Si: silicon with 2 Sb added and 1 Si removed, in charge state +1, structure 626d1d by our DFT code (PBEsol) → total energy change from the initial state 0.18 eV
tetragonal cesium platinum germanide (CsPt4Ge4) [No. 87], (110) facet by GGA-PBE → surface energy σ 0.6 J m⁻²
trigonal hafnium selenide (Hf2Se) [No. 164], (0001) facet by r²SCAN+rVV10 → WF 5.0 eV
tetragonal lithium copper telluride (LiCuTe) [No. 129] by r²SCAN+D4 → theoretical E_g^dir 1.88 eV
rhombohedral terbium platinum aluminum silicide (Tb2PtAl6Si4) [No. 166] by r2SCAN meta-GGA → formation enthalpy -0.6 eV per atom
(111) L12 Pt3Zn surface [No. 221] by GGA-PBE → WF 5.2 eV
inverse perovskite Ba3PbO [Pm-3m] by r²SCAN+rVV10 → formation enthalpy -1.6 eV per atom
tetragonal lead lanthanum fluoride (Pb2LaF7) [No. 87], nonmagnetic calculation by r2SCAN meta-GGA → atomic volume 16 Å³ per atom
Au(100)|MgO|MgO|NiO at −0.5% strain by our DFT code (PBE) → work function (WF) 4.59 eV, ordering energy 126 meV, stress in the film -0.180 N/m, separation work 0.476 J m⁻²
Bi2Sn3Se6 [Cmcm] by r2SCAN meta-GGA → crystal density 6.53 g/cm3, atomisation energy per atom 3.09 eV per atom; vs measured: Bi2Sn3Se6 (cubic, Fm-3m): density = 6.5578 g/cm³ (calculated from X-ray cell)
cubic beryllium rhodium oxide (BeRh2O4) [No. 227], (100) facet by r2SCAN meta-GGA (remark: may be polar) → surface energy σ 1.9 J m⁻²
orthorhombic ReIr intermetallic [No. 51], (001) facet by r2SCAN meta-GGA → WF 5.1 eV
PaN2 [Fm-3m] by r²SCAN+rVV10 → formation enthalpy -1.5 eV per atom
orthorhombic NaBaBN2 [No. 63] by GGA-PBE → crystal density 3.74 g/cm3, E_hull (compound itself excluded from the hull) 52 meV/atom, atomisation energy per atom 4.74 eV per atom
tetragonal lithium lanthanum antimonide (LiLaSb2) [No. 129], (102) facet by PET-MAD → MLIP transition-state energy for NH3 dissociation on MLIP-relaxed structures -0.10 eV, adsorption energy of intact NH3 from a machine-learned potential, with geometries optimized by the same potential -0.93 eV, co-adsorption energy of neighbouring NH3 fragments from a machine-learning interatomic potential at its own optimised geometries -0.82 eV
cubic Sr3Ir4Sn4 intermetallic [No. 217], (411) facet by r²SCAN+rVV10 → surface energy σ 1.3 J m⁻²
tetragonal YBi2O4Cl [No. 123] by r²SCAN+rVV10 → formation enthalpy -2.3 eV per atom
ZrO2: monoclinic ZrO2 with 1 N, 1 Ti and 1 H added, and 1 Zr removed, in charge state −2, structure 2e080a by our DFT code (PBEsol) → total energy change from the initial state -2.57 eV
LiPt2Al [Fm-3m], (111) surface by r²SCAN+rVV10 → surface energy σ 1.8 J m⁻²
tetragonal lithium cobalt silicide (LiCo2Si2) [No. 139] by r2SCAN meta-GGA → theoretical band gap 0.0 eV
lithium-doped CuI with a dopant concentration of 10^15.5 cm⁻³, grown at 350 °C with anion share 0.4 and a hydrogen partial pressure of 10^0 bar by VASP (PBEsol with hybrid band edges) (remark: hydrogen from H2 or its compound with the anion, whichever gives it the lower chemical potential) → log₁₀(p/cm⁻³) 18.59, E_A − E_V 0.150 eV, log10 concentration at the solubility limit (at./cm³) 21.43, chemical-potential supersaturation -0.734 eV
HfBrCl [R-3m] by HSE06+D3 → theoretical E_g^dir 2.15 eV, crystal density 7.57 g/cm3, E_hull (compound itself excluded from the hull) 24 meV/atom
orthorhombic copper tin sulfide (Cu7Sn2S8) [No. 38] by r2SCAN meta-GGA → theoretical band gap 0.0 eV
trigonal cesium titanium fluoride (Cs2TiF6) [No. 164] by r2SCAN meta-GGA → crystal density 4.27 g/cm3, E_hull (compound itself excluded from the hull) -49 meV/atom, atomisation energy per atom 4.81 eV per atom; vs measured: density = 4.1 g/cm³
beta-Li2TiO3 [No. 15] by r2SCAN meta-GGA → theoretical band gap 3.6 eV
MnICl [Pmmn] by r²SCAN+rVV10 → crystal density 3.37 g/cm3, E_hull (compound itself excluded from the hull) 268 meV/atom, atomisation energy per atom 3.05 eV per atom
Tl2Sn3O7 [P-1] by r2SCAN meta-GGA → atomic volume 17 Å³ per atom
orthorhombic potassium gold zirconium telluride (K2Au2ZrTe4) [No. 21], hydrogen in an interstitial position by the study of a defect (r²SCAN+rVV10, against HSE06's band edges) → defect formation energy (DFE) with E_F at the center of the band gap, under defect-favoring growth conditions 1.67 eV, H⁺ interstitial formation energy at the valence band edge 1.34 eV
tetragonal cesium rhodium phosphide (CsRh2P2) [No. 139] by r²SCAN+rVV10 → formation enthalpy -0.9 eV per atom
trigonal barium zinc oxide (BaZnO2) [No. 152] by HSE06 hybrid DFT → theoretical E_g^dir 4.00 eV
Ca3(BO3)2 [R-3c] by r2SCAN meta-GGA → theoretical band gap 5.7 eV
Cu deposited on Pd(100) at 300 K and 0.01 ML/s by VASP (PBE) → step-down diffusion barrier 0.515 eV, log₁₀ of the island number density in cm⁻² 13.17, uncovered seed fraction at 1 ML 4.34 %, proportion of atoms substituted into the seed layer by exchange 0.0 %